Simulation summary

Calculations on HCOO* on C6H6-precovered Mo(110), 1.7 C6H6 nm⁻² (slab area 1.75 × 10⁻¹⁴ cm² per cell) with rev-vdW-DF2 yield a shortest O-Mo distance (adsorbate O, surface Mo) of 2.17 Å, a shortest C-Mo distance (adsorbate C, surface Mo) of 2.25 Å, an adsorbate O–C bond length of 1.37 Å and an adsorbate C–H bond length of 1.10 Å.